{"formula": "SrIn5", "sg": "P6/mmm", "xc": "r2SCAN meta-GGA", "Fermi-surface variation of the superconducting energy gap Δ calculated with r2SCAN [%]": 23, "clean-limit coherence length (r2SCAN) [nm]": 101, "r2SCAN London penetration depth λ_L in the clean limit [nm]": 51, "electron–phonon coupling constant times mean square phonon energy in r2SCAN [meV²]": 59, "ω_log (r2SCAN) [meV]": 5.0}
{"formula": "YHf2N3", "sg": "P-3m1", "xc": "r2SCAN meta-GGA", "Fermi-surface variation of the superconducting energy gap Δ calculated with r2SCAN [%]": 42, "clean-limit coherence length (r2SCAN) [nm]": 183, "r2SCAN London penetration depth λ_L in the clean limit [nm]": 36, "electron–phonon coupling constant times mean square phonon energy in r2SCAN [meV²]": 971, "ω_log (r2SCAN) [meV]": 29.1}
{"formula": "V2RuN", "sg": "P6_3/mmc", "xc": "r2SCAN meta-GGA", "Fermi-surface variation of the superconducting energy gap Δ calculated with r2SCAN [%]": 30, "clean-limit coherence length (r2SCAN) [nm]": 174, "λ_L (clean limit) [nm]": 53, "electron–phonon coupling constant times mean square phonon energy in r2SCAN [meV²]": 548, "ω_log (r2SCAN) [meV]": 26.5}
{"formula": "ThGeS", "sg": "I4/mmm", "xc": "r2SCAN meta-GGA", "Fermi-surface variation of the superconducting energy gap Δ calculated with r2SCAN [%]": 145, "clean-limit coherence length (r2SCAN) [nm]": 160, "r2SCAN London penetration depth λ_L in the clean limit [nm]": 61, "λ⟨ω²⟩ [meV²]": 106.4, "ω_log (r2SCAN) [meV]": 7.5}
{"formula": "LaNbSi3", "sg": "P63/mmc", "xc": "r2SCAN meta-GGA", "Fermi-surface variation of the superconducting energy gap Δ calculated with r2SCAN [%]": 33, "clean-limit coherence length (r2SCAN) [nm]": 47, "r2SCAN London penetration depth λ_L in the clean limit [nm]": 84, "electron–phonon coupling constant times mean square phonon energy in r2SCAN [meV²]": 591, "logarithmic average phonon frequency ω_log [meV]": 23.7}
{"formula": "ZrTa5C6", "sg": "C2/m", "xc": "r2SCAN meta-GGA", "Fermi-surface variation of the superconducting energy gap Δ calculated with r2SCAN [%]": 22, "clean-limit coherence length (r2SCAN) [nm]": 73, "r2SCAN London penetration depth λ_L in the clean limit [nm]": 39, "electron–phonon coupling constant times mean square phonon energy in r2SCAN [meV²]": 1233, "ω_log (r2SCAN) [meV]": 22.0}
{"formula": "IrTe2", "sg": "P-3m1", "xc": "r2SCAN meta-GGA", "Fermi-surface variation of the superconducting energy gap Δ calculated with r2SCAN [%]": 31, "clean-limit coherence length (r2SCAN) [nm]": 76, "r2SCAN London penetration depth λ_L in the clean limit [nm]": 58, "electron–phonon coupling constant times mean square phonon energy in r2SCAN [meV²]": 137, "logarithmic average phonon frequency ω_log [meV]": 9.2}
{"formula": "Zr6N2H", "sg": "Pnnm", "xc": "r2SCAN meta-GGA", "Fermi-surface variation of the superconducting energy gap Δ calculated with r2SCAN [%]": 45, "clean-limit coherence length (r2SCAN) [nm]": 107, "r2SCAN London penetration depth λ_L in the clean limit [nm]": 107, "electron–phonon coupling constant times mean square phonon energy in r2SCAN [meV²]": 466, "ω_log (r2SCAN) [meV]": 21.1, "thermodynamic critical field H_c at 0 K [mT]": 22}
{"formula": "ScZr4N4", "sg": "I4/m", "xc": "r2SCAN meta-GGA", "Fermi-surface variation of the superconducting energy gap Δ calculated with r2SCAN [%]": 87, "clean-limit coherence length (r2SCAN) [nm]": 34, "λ_L (clean limit) [nm]": 62, "electron–phonon coupling constant times mean square phonon energy in r2SCAN [meV²]": 1258, "ω_log (r2SCAN) [meV]": 34.1}
{"formula": "TbNi2Ir3", "sg": "P6/mmm", "xc": "r2SCAN meta-GGA", "Fermi-surface variation of the superconducting energy gap Δ calculated with r2SCAN [%]": 91, "clean-limit coherence length (r2SCAN) [nm]": 257, "r2SCAN London penetration depth λ_L in the clean limit [nm]": 49, "electron–phonon coupling constant times mean square phonon energy in r2SCAN [meV²]": 136, "ω_log (r2SCAN) [meV]": 12.2}
{"formula": "LaScZn4", "sg": "P6/mmm", "xc": "r2SCAN meta-GGA", "Fermi-surface variation of the superconducting energy gap Δ calculated with r2SCAN [%]": 46, "clean-limit coherence length (r2SCAN) [nm]": 384, "r2SCAN London penetration depth λ_L in the clean limit [nm]": 66, "λ⟨ω²⟩ [meV²]": 88.5, "ω_log (r2SCAN) [meV]": 10.9}
{"formula": "AcSi3", "sg": "P63/mmc", "xc": "r2SCAN meta-GGA", "Fermi-surface variation of the superconducting energy gap Δ calculated with r2SCAN [%]": 46, "clean-limit coherence length (r2SCAN) [nm]": 225, "λ_L (clean limit) [nm]": 42, "electron–phonon coupling constant times mean square phonon energy in r2SCAN [meV²]": 341, "ω_log (r2SCAN) [meV]": 18.3}
{"formula": "LaNi3Si2", "sg": "P6_3/mmc", "xc": "r2SCAN meta-GGA", "Fermi-surface variation of the superconducting energy gap Δ calculated with r2SCAN [%]": 49, "clean-limit coherence length (r2SCAN) [nm]": 320, "r2SCAN London penetration depth λ_L in the clean limit [nm]": 52, "electron–phonon coupling constant times mean square phonon energy in r2SCAN [meV²]": 203, "ω_log (r2SCAN) [meV]": 13.9}
{"formula": "Hf5TaC4", "sg": "C2/m", "xc": "r2SCAN meta-GGA", "Fermi-surface variation of the superconducting energy gap Δ calculated with r2SCAN [%]": 59, "clean-limit coherence length (r2SCAN) [nm]": 122, "r2SCAN London penetration depth λ_L in the clean limit [nm]": 86, "electron–phonon coupling constant times mean square phonon energy in r2SCAN [meV²]": 567, "ω_log (r2SCAN) [meV]": 14.1}
{"formula": "TiTcB2", "sg": "Pnma", "xc": "r2SCAN meta-GGA", "Fermi-surface variation of the superconducting energy gap Δ calculated with r2SCAN [%]": 40, "clean-limit coherence length [nm]": 151.6, "r2SCAN London penetration depth λ_L in the clean limit [nm]": 86, "electron–phonon coupling constant times mean square phonon energy in r2SCAN [meV²]": 825, "ω_log (r2SCAN) [meV]": 31.1}